PBE0-D3(BJ)/SMD//B3LYP-D4 gives Ge–O bond cleavage in GeH(GeH3)2–OH (germanium cluster model) by H3PO4 in aqueous solution (extra explicit waters: 3, etchant: 1 M, mechanism: associative) (remark: this method missed its lab check; no saddle was found, so a constrained structure stands in for it) a free energy of the Ge–O bond-forming transition state TS1 relative to the isolated reactants at 25 °C of 47.9 kJ/mol and a ΔG of TS2 vs. separated reactants (Ge–O cleavage, 25 °C) of 16.1 kJ/mol.
PBE0-D3(BJ)/SMD//B3LYP-D4 predicts that rupture of the Ge–Si bond of Ge(SiH3)(OH)2-SiH3 (a molecular model of SiGe) in water on attack by HO2⁻ (whose O–O linkage stays intact) (extra explicit waters: 3, etchant: 1 M, mechanism: associative) (remark: this method missed its lab check; no saddle was found, so a constrained structure stands in for it) has a free energy of the Ge–O bond-forming transition state TS1 relative to the isolated reactants at 25 °C of 24.8 kJ/mol.
r²SCAN-D4/SMD//B3LYP-D4 gives hydrolytic Si–Br bond cleavage by aqueous acid (H3O⁺) in the SiH2(SiH3)–Br cluster model of halogen-etched Si (extra explicit waters: 3, etchant: 1 M, mechanism: associative) (remark: this method missed its lab check; no saddle was found, so a constrained structure stands in for it; probably too high, as the hydronium must stay beside the bond) a free energy of the Si–O bond-forming transition state TS1 relative to the isolated reactants at 25 °C of 55.0 kJ/mol.
r²SCAN-D4/SMD//B3LYP-D4 gives Si–O bond cleavage in SiF3-OSiH3 (a cluster model of SiO2) by HF2⁻ in aqueous solution (extra explicit waters: 3, etchant: 1 M, mechanism: associative) (remark: this method missed its lab check; in ωB97M-V/SMD it lies below a neighboring minimum, so is no barrier from that side) an activation free energy ΔG‡ from the isolated reactants to TS1 at 25 °C (H transfer with formation of the Si-F bond) of 14.0 kJ/mol and a ΔG(TS3, H transfer) vs. separated reactants at 25 °C of -48.9 kJ/mol.
PBE0-D3(BJ)/SMD//B3LYP-D4 predicts that the aqueous oxidation of the Si-Si bond of Si(OSiH3)(SiH3)2-SiH3 (a cluster model of silicon under its native oxide) by HO2⁻ (reactants plus 3 explicit H2O, etchant conc. 1 M, multistep oxidative route) (remark: this method missed its lab check; in ωB97M-V/SMD it lies below a neighboring minimum, so is no barrier from that side) has a free energy of the Si–O bond-forming transition state TS1 relative to the isolated reactants at 25 °C of 24.7 kJ/mol.
ωB97M-V/C-PCM//B3LYP-D4 gives Si(GeH3)2F-H + HF2⁻ (aqueous Si-H cleavage, SiGe cluster model) (extra explicit waters: 3, etchant: 1 M, mechanism: associative) (remark: this method missed its lab check; no saddle was found, so a constrained structure stands in for it) an activation free energy ΔG‡ from the isolated reactants to TS1 at 25 °C (H transfer with formation of the Si-F bond) of 33.9 kJ/mol.
PBE0-D3(BJ)/SMD//B3LYP-D4 predicts that hydrolytic cleavage of the silicon–oxygen bond of the SiO2 model compound Si(OH)3-OSi(OH)3 by H3O⁺ in aqueous acid (extra explicit waters: 2, etchant: 1 M, mechanism: associative) (remark: this method missed its lab check; in ωB97M-V/SMD it lies below a neighboring minimum, so is no barrier from that side; probably too high, as the hydronium must stay beside the bond) has an activation free energy ΔG‡ from the isolated reactants to TS1 at 25 °C (H transfer with formation of the Si-O bond) of 77.7 kJ/mol.
DLPNO-CCSD(T)/CBS//B3LYP-D4 plus ωB97M-V/SMD solvation gives the neutral aqueous hydrolysis of SiH(SiH3)2-H (a molecular model of silicon) at the Si–H bond (in neat water with 4 additional explicit waters, associative route) (remark: this method missed its lab check; in ωB97M-V/SMD it lies below a neighboring minimum, so is no barrier from that side) a Gibbs free energy of the first transition state (Si-O bond formation and 2 H transfers) relative to the separated reactants at 25 °C of 132.8 kJ/mol.
r²SCAN-D4/SMD//B3LYP-D4 gives the aqueous oxidation of the Si-Si bond of SiF-Si across the dimer of a nine-atom cage cut from Si(100) and capped with H (a cluster model of silicon) by H2O2 (reactants plus 3 explicit H2O, etchant conc. 1 M, multistep oxidative route) (remark: this method missed its lab check; in ωB97M-V/SMD it lies below a neighboring minimum, so is no barrier from that side) an activation free energy ΔG‡ from the isolated reactants to TS1 at 25 °C (H transfer with formation of the Si-O bond) of 49.9 kJ/mol.
ωB97M-V/SMD//B3LYP-D4 gives F⁻ attack on a GeH(GeH3)2-SiH3 cluster representing SiGe with Ge–Si bond rupture in aqueous medium (3 extra explicit H2O, [etchant] = 1 M, direct route, no adduct) (remark: this method missed its lab check; no saddle was found, so a constrained structure stands in for it) a Gibbs free energy of the first transition state (Ge-F bond formation and Ge-Si bond cleavage) relative to the separated reactants at 25 °C of 169.7 kJ/mol and a Gibbs free energy of TS2 (Ge–O bond formation) relative to the separated reactants at 25 °C of 171.7 kJ/mol.
ωB97M-V/C-PCM//B3LYP-D4 gives the oxidation of the Si–Ge bond in the SiGe cluster model SiH2(OH)-Ge(GeH3)3 by H2O2 in aqueous solution (reactants plus 3 explicit H2O, etchant conc. 1 M, multistep oxidative route) (remark: this method missed its lab check; in ωB97M-V/SMD it lies below a neighboring minimum, so is no barrier from that side) a Gibbs free energy of the first transition state (Si-O bond formation and 2 H transfers) relative to the separated reactants at 25 °C of 90.5 kJ/mol and a free energy of the second transition state (2 hydrogen transfers) with respect to the isolated reactants at 25 °C of 90.2 kJ/mol.
LC-ωPBE-D3(BJ)/SMD//B3LYP-D4 gives Si–O hydrolysis of Si(OH)3-OPO(OH)2 (PSG cluster model) in pure water (in neat water with 3 additional explicit waters, associative route) (remark: this method missed its lab check; in ωB97M-V/SMD it lies below a neighboring minimum, so is no barrier from that side) a free energy of the Si–O bond-forming transition state TS1 relative to the isolated reactants at 25 °C of 14.0 kJ/mol.
LC-ωPBE-D3(BJ)/SMD//B3LYP-D4 gives the aqueous oxidation of the Ge-Ge bond of Ge(GeH3)F2-GeH3 (a cluster model of germanium) by HO2⁻ (3 further explicit waters, etchant at 1 mol/L, multistep oxidation) (remark: this method missed its lab check; no saddle was found, so a constrained structure stands in for it) a free energy of the Ge–O bond-forming transition state TS1 relative to the isolated reactants at 25 °C of 22.3 kJ/mol.
ωB97M-V/SMD//B3LYP-D4 predicts that the aqueous cleavage of the Si-H bond of SiH(SiH3)2-H (a cluster model of silicon) by HF with acetic acid (extra explicit H2O: 3, etchant: 1 mol/L, preassociated, mechanism: associative) (remark: this method missed its lab check; in ωB97M-V/SMD it lies below a neighboring minimum, so is no barrier from that side) has a Gibbs free energy of the first transition state (Si-F bond formation and 3 H transfers) relative to the separated reactants at 25 °C of 81.0 kJ/mol and a G(TS2) − G(separated reactants) for Si–H cleavage with 2 H transfers at 25 °C of 80.7 kJ/mol.
ωB97M-V/C-PCM//B3LYP-D4 gives the aqueous cleavage of the P-O bond of PO(OH)2-OPO(OH)2 (a cluster model of phosphosilicate glass) by acid hydrolysis with H3O⁺ (3 further explicit waters, etchant at 1 mol/L, associative path) (remark: this method missed its lab check; in ωB97M-V/SMD it lies below a neighboring minimum, so is no barrier from that side; probably too high, as the hydronium must stay beside the bond) an activation free energy ΔG‡ from the isolated reactants to TS1 at 25 °C (H transfer with formation of the P-O bond) of 70.9 kJ/mol.
DLPNO-CCSD(T)/CBS//B3LYP-D4 plus ωB97M-V/SMD solvation gives Ge–Si bond cleavage in GeHF2-SiH3 (a cluster model of SiGe) by OH⁻ in aqueous solution (extra explicit waters: 3, etchant: 1 M, mechanism: associative) (remark: this method missed its lab check; no saddle was found, so a constrained structure stands in for it; in ωB97M-V/SMD it lies below a neighboring minimum, so is no barrier from that side) a free energy of the Ge–O bond-forming transition state TS1 relative to the isolated reactants at 25 °C of 32.2 kJ/mol.
ωB97M-V/SMD//B3LYP-D4 gives Si–O hydrolysis (cluster: Si(OSiH3)3-OSiH3, model for: SiO2, reagent and solvent: water) (in neat water with 3 additional explicit waters, associative route) (remark: this method missed its lab check; in ωB97M-V/SMD it lies below a neighboring minimum, so is no barrier from that side) a free energy of the Si–O bond-forming transition state TS1 relative to the isolated reactants at 25 °C of 58.3 kJ/mol, a ΔG of TS2 vs. separated reactants (H transfer, 25 °C) of 83.6 kJ/mol and a Gibbs free energy of TS3 (Si-O bond cleavage and H transfer) relative to the separated reactants at 25 °C of 80.2 kJ/mol.
r²SCAN-D4/SMD//B3LYP-D4 predicts that the aqueous cleavage of the Si-Si bond of SiH2(OH)-SiH2CH3 (a cluster model of carbon-doped silicon) by HF (extra explicit waters: 3, etchant: 1 M, mechanism: associative) (remark: this method missed its lab check; in ωB97M-V/SMD it lies below a neighboring minimum, so is no barrier from that side) has a Gibbs free energy of the first transition state (Si-F bond formation and 2 H transfers) relative to the separated reactants at 25 °C of 50.7 kJ/mol.
ωB97M-V/SMD//B3LYP-D4 gives the oxidation by aqueous H2O2 of the Si–Si bond in silicon modeled as a Si(SiH3)2F–SiH3 cluster (reactants plus 3 explicit H2O, etchant conc. 1 M, multistep oxidative route) (remark: this method missed its lab check; in ωB97M-V/SMD it lies below a neighboring minimum, so is no barrier from that side) an activation free energy ΔG‡ from the isolated reactants to TS1 at 25 °C (H transfer with formation of the Si-O bond) of 41.6 kJ/mol.
ωB97M-V/C-PCM//B3LYP-D4 predicts that aqueous-phase scission of the silicon–oxygen bond in Si(OSiH3)(OH)2-OSiH3 (a molecular model for SiO2) by HCl (extra explicit H2O: 3, etchant: 1 mol/L, preassociated, mechanism: associative) (remark: this method missed its lab check; in ωB97M-V/SMD it lies below a neighboring minimum, so is no barrier from that side) has a Gibbs free energy of the first transition state (Si-Cl bond formation and 2 H transfers) relative to the separated reactants at 25 °C of 81.5 kJ/mol.
r²SCAN-D4/SMD//B3LYP-D4 predicts that Ge–O hydrolysis (cluster: Ge(OH)3-OGe(OH)3, model for: GeO2, reagent and solvent: water) (in neat water with 3 additional explicit waters, associative route) (remark: this method missed its lab check; in ωB97M-V/SMD it lies below a neighboring minimum, so is no barrier from that side) has a free energy of the Ge–O bond-forming transition state TS1 relative to the isolated reactants at 25 °C of 20.8 kJ/mol, a ΔG of TS2 vs. separated reactants (H transfer, 25 °C) of 24.3 kJ/mol and a ΔG(TS3, H transfer) vs. separated reactants at 25 °C of 25.8 kJ/mol.
LC-ωPBE-D3(BJ)/SMD//B3LYP-D4 predicts that H3PO4-induced Si–O scission of Si(NHSiH3)(OSiH3)(OH)-OSiH3 (SiON cluster model) in water (extra explicit waters: 3, etchant: 1 M, mechanism: associative) (remark: this method missed its lab check; no saddle was found, so a constrained structure stands in for it) has a free energy of the Si–O bond-forming transition state TS1 relative to the isolated reactants at 25 °C of 51.6 kJ/mol.
LC-ωPBE-D3(BJ)/SMD//B3LYP-D4 predicts that the aqueous cleavage of the Si-O bond of Si(OSi(OH)3)2(OH)-OSi(OH)3 (a cluster model of SiO2) by water (in neat water with 3 additional explicit waters, associative route) (remark: this method missed its lab check; in ωB97M-V/SMD it lies below a neighboring minimum, so is no barrier from that side) has an activation free energy ΔG‡ from the isolated reactants to TS1 at 25 °C (H transfer with formation of the Si-O bond) of 66.4 kJ/mol.
ωB97M-V/C-PCM//B3LYP-D4 gives the breaking of the silicon–silicon bond in SiH2(OH)-Si(SiH3)2GeH3 (a molecular model of SiGe) by the HF2⁻ ion in water (extra explicit waters: 3, etchant: 1 M, mechanism: associative) (remark: this method missed its lab check; no saddle was found, so a constrained structure stands in for it) a Gibbs free energy of the first transition state (Si-O bond formation and 2 H transfers) relative to the separated reactants at 25 °C of 83.6 kJ/mol.